DFT results

With r²SCAN, we obtain for BaVO2H (P4/mmm) a cell length a of 3.994 Å, a cell parameter along the c axis of 3.907 Å, a calculated density of 5.896 g/cm³ and a mean nearest-neighbour (NN) spacing of 2.139 Å.

With SG4, we obtain for ordered Na₀.₅Li₀.₅TaO₃ (R3) (R3 chemical order, 50% hetero-pairs) an energy relative to the R3 ordering with 100% unlike pairs of 143.2 meV/atom.

Calculations on Pd4Cu3Sn (I4/mmm) with r²SCAN yield a mean density of states in a window of roughly ±0.2 eV centred on E_F of 0.291 states/eV per atom.

With PET-OMAD-S (machine-learned potential), we obtain for In₄Al₃P₄Sb₃ (R3m) an elastic tensor component C44 of 22.84 GPa, a Poisson's ratio ν_H in the Hill approximation of 0.302, an empirical Vickers hardness estimate of 3.970 GPa, a polycrystalline longitudinal sound velocity of 4.507 km s⁻¹, a transverse elastic wave velocity in the polycrystal of 2.401 km s⁻¹ and an elastic Debye temperature θ_D of 267.0 K.

With SevenNet-0 (machine-learned potential), we obtain for CrAg₂ (Cmcm) (remark: not the ground state) a bulk modulus K of 75 GPa.

With r²SCAN-L, we obtain for BaCu₂Sn₂ (P4/nmm) (remark: doubtful: it includes the strain energy of another functional's geometry) a ΔE_f of -0.34 eV atom⁻¹.

Calculations on Heusler FeCo2Ge (Fm-3m) (-1% biaxial strain in the (110) plane) with r²SCAN yield a net magnetization of 1.50 Bohr magnetons per atom. Measurements on unstrained FeCo2Ge (Heusler, Fm-3m) find a saturation moment per atom of 1.48 μB.

With LDA, we obtain for Ru₂CuNiAl₄ (P4mm) a cell volume per atom of 12.5 Å³/atom.